Calculated properties

interstitial-type O defect near the boundary of non-crystalline HfO2 on non-crystalline Al2O3 (4.9 Å from interface 1 in a-Al2O3, coordinated by 2 Al and 1 O in the 0 charge state and by 3 Al in the -2 charge state) was studied in DFT-HSE06 (remark: one site in one model; the defect moves or rebonds away from this site; its depth differs with its charge; this method missed its lab check), where its isotropic O-17 hyperfine coupling of the atom with the most spin (charge state -1) equals -58.2 MHz.

Within RPBE//rev-vdW-DF2, the reaction HCOOH* → COOH* + H* on Ru(0001) precovered with 2.5 acac per nm² (1.59 nm² cell, acac: acetylacetonate) (remark: any barrier to entering the layer is left out; the saddle is mainly another motion than the bond's breaking; the top lies below the separated reactants or products) is found to have an energy of the transition state relative to the gas-phase reactant of 0.42 eV.

Within r²SCAN on HSE06 geometries, vanadium (V, which isn't a vacancy) on Ga's site in InGaZnO4 (space group P2/m) (Ga and Zn ordered in rows, charge 0, spin 1, about Cs symmetry, nucleus: In with 6 O at 2.15 to 2.21 Å, 3.63 Å from the atom with the most spin, mean of 2 alike) (remark: the isotropic part lacks core polarization) is found to have an isotropic ¹¹⁵In hyperfine coupling a of 44.7 MHz and an axial ¹¹⁵In hyperfine coupling b (A∥ = a + 2b) of 1.05 MHz.

The band of the La-O stretch of OH bonded to La (one mode per cell) at the reacting site before the step La-O-H* + HfCl4 → La-O-HfCl3* + HCl (earlier: LaCp3 binds at O-H and loses Cp as CpH, then H2O replaces the grafted group's Cp with OH, releasing CpH (twice)) on hydroxylated α-cristobalite SiO2(101) (single silanols, 4.9 OH/nm²) (slab model with a cell area of 1.6 nm²) was studied in DFT-PBEsol (remark: not checked against measurements; other bonds also changed, which the equation doesn't show; less sure, as it couples to atoms that were held; rough, from few k-points), where its infrared intensity (per cell, summed over both in-plane directions) equals 19 km/mol.

A Zn atom (neighbours O at 1.93, 1.93, 2.07 and 2.09 Å; nearest metal Zn at 2.71 Å; 3.06 Å from the defect) at interstitial H (charge +1; as a hydroxyl; nearest metals Zn at 2.5 Å, Ga at 2.7 Å, In at 2.8 Å, Zn at 3.0 Å and Zn at 3.1 Å) in amorphous In-Ga-Zn-O (In:Ga:Zn = 1:3:6) was studied in HSE06 on r²SCAN geometries (remark: such values missed their lab check; a learned potential made the glass), where its quadrupole coupling C_Q of ⁶⁷Zn equals 36.5 MHz and its field-gradient asymmetry η equals 0.85.

Within DFT-HSE06, a vacancy of Ge next to interstitial O in diamond-cubic Ge (space group Fd-3m) (net spin 0 μB at charge 0 and 1 μB at charge -1) (remark: such energies were too low in their lab check) is found to have a vertical emission energy if radiative (electron capture at charge 0) of 0.35 eV, a vertical photoionization energy (electron release from charge -1) of 0.57 eV, a vertical emission energy if radiative (hole capture at charge -1) of 0.22 eV and a vertical photoionization energy (hole release from charge 0) of 0.44 eV.

Within DFT-PBEsol, random substitution of aluminum by zirconium in AlRu (space group Pm-3m, No. 221) (6% of Al sites, equivalent to 2.8 per 100 total lattice sites) is found to have a root-mean-square displacement of the atoms from their lattice sites of 0.04 Å and a largest principal strain against the perfect crystal at equal volume (in any cell, uncertain by up to 2 points) of 0.2 %.

Within LAK with a full core hole on r²SCAN geometries, an O atom (of a hydroxyl; neighbours Ga at 1.88 Å (which has 4 O), Ga at 1.94 Å (5 O); H at 0.976 Å; 0.98 Å from the defect) at interstitial H (charge +1; as a hydroxyl; nearest metals Ga at 2.4 Å, Ga at 2.5 Å, Ga at 3.0 Å, Ga at 3.1 Å and Ga at 3.2 Å) in a-Ga2O3 (broadening of 1 eV, energy axis shifted so the ZnO peak matches experiment) (remark: such values missed their lab check; a learned potential made the glass) is found to have an onset of the O K-edge absorption (where the cross-section reaches 0.25 Mb) of 534.48 eV, a centroid of the O K-edge absorption (over 528 to 548 eV) of 539.52 eV, a peak energy of the O K-edge absorption (1st of 2 peaks) of 537.3 eV and a peak energy of the O K-edge absorption (2nd of 2 peaks) of 540.8 eV.

Mn diffusing by the vacancy mechanism in RhSi (space group Pnma, No. 62) (substitutional on the Rh site, paired with a Rh vacancy, b < a < c setting, chemical potentials limited by the elemental phases or spontaneous vacancy formation, competing compounds neglected) was studied in optB86b-vdW on r²SCAN geometries (remark: the same calculation in r2SCAN missed its lab check; an upper bound; diffusion in real samples may be far faster), where its activation energy of diffusion with equilibrium vacancies (Rh-rich) equals 5.28 eV and its activation energy of diffusion with equilibrium vacancies (Si-rich) equals 3.71 eV.

A complex of Sc replacing Al and a N-site vacancy (Sc_Al–V_N) in AlN (charge 0, spin 1/2, about Cs symmetry, nucleus: Al with 4 N at 1.87 to 1.90 Å, 5.35 Å from the atom with the most spin, mean of 2 alike) was studied in r²SCAN on HSE06 geometries (remark: the isotropic part lacks core polarization), where its isotropic ²⁷Al hyperfine coupling a equals 24.9 MHz and its axial ²⁷Al hyperfine coupling b (A∥ = a + 2b) equals 1.71 MHz.

The etch step *Al + *OH + HF(g) + HF(g) → *Al-F + HF(g) + H2O(g) (HF turning OH into H2O, with a second HF as the proton's relay) on hydroxyl-covered alpha-Al2O3(0001) with 15.3 OH groups per square nanometer in bridging positions (in-plane supercell area: 1.37 nm2) was studied in RPBE//r²SCAN+rVV10 (remark: not checked against measurements; a better way to the gas may need less; a surface atom is also pulled from its site), where its desorption energy of both gaseous products equals 0.91 eV.

An N atom (in a molecule with no bond to the surface; bonded to 2 C and Hf; one of 4 alike) of intact adsorbed Hf(NEt2)4 on β-Si3N4(0001) with 6.0 NH2 and 6.0 NH per nm² (coverage 0.67 per nm²) was studied in r²SCAN+rVV10, where its bond length N-C equals 1.46 Å, its bond length N-Hf equals 2.05 Å and its height above the adsorbate-free surface's top heavy atom equals 3.1 Å.